Computed values

Crystal	Symmetry	Case	Functional	Remark	Result
an O vacancy with added F near the interface of amorphous Al2O3 on amorphous InGaZnO4	-	0.2 Å into the amorphous InGaZnO4 from interface 1	DFT (r2SCAN)	one site in one model; a lower structure may be missing; not checked against measurements	E_b (positive if bound) vs. interstitial F 6.3 Å into amorphous InGaZnO4, E_F at the valence band maximum of amorphous InGaZnO4 1.65 eV
amorphous indium gallium oxide with an atomic In:Ga ratio of 3:1	-	H atom (neighbours In at 1.99 Å (which has 3 O), In at 2.09 Å (5 O), In at 2.31 Å (5 O); nearest O at 2.42 and 2.48 Å) at an O vacancy with one H 2.6 Å away (charge -1; as H on metal; the missing O was bonded to 3 In; the metals nearest to the vacant site are In at 1.6 Å, In at 2.2 Å, In at 2.5 Å, In at 2.8 Å and Ga at 3.0 Å)	DFT (r2SCAN)	such values missed their lab check, which had only other elements; a learned potential made the glass; it may ionize in a larger cell; metals trap two of the electrons, and in HSE06 such forms are almost never as stable as charge +1	C_Q(²H) -0.029 MHz; quadrupolar asymmetry 0.72
monoclinic zirconium dioxide	P2_1/c, No. 14	defect pair of a Ge-on-Zr substitution and a Mg-on-Zr substitution, charge -1, spin 1/2, about C1 symmetry, nucleus: Zr with 7 O at 2.01 to 2.33 Å, 2.16 Å from the atom with the most spin	hybrid DFT (HSE06)	this charge is never the stable one; the isotropic part is numerically unsure by about 3 MHz; the isotropic part lacks core polarization	zirconium-91 principal hyperfine coupling (smallest in magnitude) 12.6 MHz; zirconium-91 principal hyperfine coupling (intermediate in magnitude) 14.3 MHz; ⁹¹Zr principal hyperfine coupling constant of largest magnitude 14.7 MHz
uncovered (110) face of molybdenum	-	surface Mo atom (bonded to 10 Mo, and to N of the adsorbate; 0.1 Å above the adsorbate-free surface's top heavy atom; one of 3 alike) beside intact adsorbed NH, at a coverage of 0.89/nm²	RPBE ΔSCF on r2SCAN+rVV10 geometries	-	Mo 3d5/2 binding energy (referenced to the Fermi level, calibrated to one measured line) 227.88 eV; molybdenum 3d5/2 core-electron binding energy shift (ΔCEBE) from the same level in the substrate -0.02 eV
zircon (ZrSiO4)	-	H interstitial, charge 0, spin 1/2, about C1 symmetry, nucleus: O with 1 Si at 1.61 Å and 2 Zr at 2.19 Å, 2.19 Å from the atom with the most spin	DD-PBE0 on HSE06 geometries	this charge is never the stable one	¹⁷O Fermi contact term 5.02 MHz; ¹⁷O anisotropic hfi parameter (A∥ − a)/2 -2.31 MHz; ∫(ρ↑ − ρ↓) dV over the atom's Voronoi cell 0.047 electrons
interstitial H in amorphous In2O3 (in cells of 150 atoms)	-	150-atom sample no. 1	DD-PBE0 + transition-state theory with r2SCAN prefactors	a learned potential made the glass; the activation energy is too high, to judge by measurements on In-Ga-Zn oxides	log10(D [cm²/s]) (q = +1, T = 100 °C) -17.7; log10(D [cm²/s]) (q = +1, T = 200 °C) -14.2; log10(D [cm²/s]) (q = +1, T = 300 °C) -12.0; log10(D [cm²/s]) (q = +1, T = 400 °C) -10.4
gas-phase addition Mo((CH3)3CN)2Cl2 + SiH2Cl2 → Mo(SiH2ClNC(CH3)3)((CH3)3CN)Cl3	-	-	transition-state theory with Eckart tunneling on PBE0-D3(BJ)//ωB97X-D3(BJ)	not checked against measurements; part of the path wasn't followed, so the barrier may be higher; may be far slower at low pressure	common logarithm of the high-pressure limiting rate coefficient in cm³ molecule⁻¹ s⁻¹ at 100 °C -25.1; common logarithm of the high-pressure limiting rate coefficient in cm³ molecule⁻¹ s⁻¹ at 200 °C -23.3; common logarithm of the high-pressure limiting rate coefficient in cm³ molecule⁻¹ s⁻¹ at 300 °C -22.1; common logarithm of the high-pressure limiting rate coefficient in cm³ molecule⁻¹ s⁻¹ at 400 °C -21.2
Ti2CN	I4_1/amd, No. 141	Au diffusion by exchange with a vacancy, ordered-alloy cell, substitutional defect at Ti as a complex with a Ti monovacancy	DFT (r2SCAN)	not checked against measurements; activation energies built on it missed their lab check	migration energy along [010] 3.10 eV; E_m (3D), upper bound 3.34 eV; E_saddle,max (solute hops) − E_min (solute–vacancy pair) 1.65 eV